Computed values

Mg3SeTe2 [Imm2] by PET-MAD-S 1.6 (machine-learned potential) → ΔHf -1.20 eV per atom